| compound | theory | remark | log10 of the high-pressure rate constant in s⁻¹ (200 °C) | log10 of the high-pressure rate constant in s⁻¹ (300 °C) | log10 of the high-pressure rate constant in s⁻¹ (400 °C) |
|---|---|---|---|---|---|
| gas-phase reaction AsH2Me → AsH + CH4 | transition-state theory on CCSD(T)//PBE0-D3(BJ) | not checked against measurements; the products need a change of spin | -9.5 | -5.4 | -2.6 |
| gas-phase reaction RuHBr2 → RuBr + HBr | transition-state theory on ωB97M(2)//PBE0-D3(BJ) | not checked against measurements; the saddle lies below the separated products; spin-orbit coupling is treated only roughly | -7.0 | -2.9 | -0.1 |
| the gas-phase reaction Hf(nPr)(OMe)3 → HfH(OMe)3 + propene | transition-state theory on ωB97M-V//PBE0-D3(BJ) | not checked against measurements | -2.7 | 0.1 | 2.0 |
| gas-phase reaction Si(vinyl)Cl3 → SiHCl3 + C2H2 | transition-state theory on ωB97M-V//PBE0-D3(BJ) | not checked against measurements | -28.7 | -21.4 | -16.2 |
| the gas-phase reaction AlH2(NMe2) → AlH3 + MeN=CH2 | transition-state theory on r²SCAN-D4//PBE0-D3(BJ) | not checked against measurements; the saddle lies below the separated products | -3.9 | -0.1 | 2.2 |
| gas-phase reaction Ge(OiPr)4 → GeH(OiPr)3 + Me2CO | transition-state theory on r²SCAN-D4//PBE0-D3(BJ) | not checked against measurements | -11.3 | -7.0 | -3.9 |
| gas-phase reaction BH2(OMe) → BH + MeOH | transition-state theory on ωB97M(2)//PBE0-D3(BJ) | not checked against measurements; the saddle lies below the separated products | -38.1 | -28.5 | -22.1 |
| the gas-phase reaction Ge(NEt2)4 → Ge(NHEt)(NEt2)3 + C2H4 | transition-state theory on r²SCAN-D4//PBE0-D3(BJ) | not checked against measurements | -15.7 | -10.7 | -7.1 |
| the gas-phase reaction InH2Me → InH + CH4 | transition-state theory on CCSD(T)//PBE0-D3(BJ) | not checked against measurements | -11.8 | -7.4 | -4.2 |
| the gas-phase reaction InH2(NiPr2) → InH + HNiPr2 | transition-state theory on r²SCAN-D4//PBE0-D3(BJ) | not checked against measurements | -5.8 | -2.4 | -0.1 |
| gas-phase reaction ZnHF → Zn + HF | transition-state theory on r²SCAN-D4//PBE0-D3(BJ) | not checked against measurements | -15.4 | -10.3 | -6.6 |
| gas-phase reaction SnCl3(NHEt) → SnCl3(NH2) + C2H4 | transition-state theory on r²SCAN-D4//PBE0-D3(BJ) | not checked against measurements | -13.1 | -8.5 | -5.2 |
| the gas-phase reaction BiH2(NEt2) → BiH + HNEt2 | transition-state theory on PBE0-D3(BJ) | not checked against measurements; the products need a change of spin | -0.7 | 1.8 | 3.5 |
| gas-phase reaction GeCl3(NiPr2) → GeHCl3 + iPrN=CMe2 | transition-state theory on r²SCAN-D4//PBE0-D3(BJ) | not checked against measurements | -13.6 | -8.9 | -5.6 |
| gas-phase reaction InH2(vinyl) → InH + C2H4 | transition-state theory on PBE0-D3(BJ) | not checked against measurements | -10.3 | -6.2 | -3.3 |
| gas-phase reaction GaCl2(NiPr2) → GaCl2(NHiPr) + propene | transition-state theory on r²SCAN-D4//PBE0-D3(BJ) | not checked against measurements | -16.2 | -11.0 | -7.3 |